MnFeCo2 (space group No. 10), +2.4% biaxial strain in the (010) plane
functional: PBEsol
lattice constant a: 2.487 Å
lattice constant b: 3.880 Å
lattice constant c: 4.725 Å
density: 8.434 g/cm³
mean distance to the nearest neighbour: 2.398 Å
shortest distance from Fe to its first shell of neighbours: 2.392 Å